First-principles data

| compound | symmetry | system | theory | result |
|---|---|---|---|---|
| NiPd3 | Pm-3m | (221) surface | r²SCAN | work function 4.69 eV |
| Mg₂ZnP₂ | P3m1, #156 | - | HSE | energy of formation -0.61 eV/atom |
| Er₂Al | Pnma, #62 | (210) surface | r²SCAN | work function 3.61 eV |
| LaPdSb₂ | P4/nmm, #129 | (102) surface | r²SCAN | work function 3.92 eV |